DFT results

r2SCAN+rVV10 run on S4Se2W2Zr (P-3m1) finished: density of states within about 0.2 eV of the Fermi energy = 0.276 states/eV per atom
r2SCAN run on hexagonal BaSe3Ti, +1% uniaxial strain parallel to [0001] (remark: doubtful) finished: density of states within about 0.2 eV of the Fermi energy = 0.244 states/eV per atom
optPBE-vdW run on Ni5Zn (Cmmm), cell parameters taken from MgNi5 finished: density of states within about 0.2 eV of the Fermi energy = 1.278 states/eV per atom, spin polarization ratio near the Fermi energy = -59.35 %, maximum atom-resolved spin moment = 0.419 Bohr magnetons
OFR2 run on Cr2PdTe6 (P-31m) finished: density of states within about 0.2 eV of the Fermi energy = 0.412 states/eV per atom, spin polarization ratio near the Fermi energy = 29.26 %, maximum atom-resolved spin moment = 2.872 Bohr magnetons
SCAN run on MgLi5 (P-62m) finished: density of states within about 0.2 eV of the Fermi energy = 0.423 states/eV per atom
PBEsol run on Ge3NiPd3Ti2 (Amm2), (001) in-plane biaxial strain of -2.25%, no out-of-plane cell relaxation finished: density of states within about 0.2 eV of the Fermi energy = 0.909 states/eV per atom, strain energy = 19.86 meV per atom, mean in-plane stress (negative in compression) = -9.485 GPa
PBEsol run on BrCa2N2 (C2/c), cell parameters taken from Ca2N2I finished: density of states within about 0.2 eV of the Fermi energy = 0.411 states/eV per atom
r2SCAN run on GeHf3N (Cmcm), (100) plane strained biaxially by -0.8% finished: density of states within about 0.2 eV of the Fermi energy = 0.379 states/eV per atom, strain energy = 2.144 meV per atom, mean in-plane stress (negative in compression) = -2.541 GPa